Calculated properties

r2SCAN run on Y2CoVN4 (space group P-1) finished: maximum local magnetic moment = 1.94 μB, magnetization = 0.00 T, energy advantage of parallel spin alignment over the best alternative arrangement = -10 meV per magnetic atom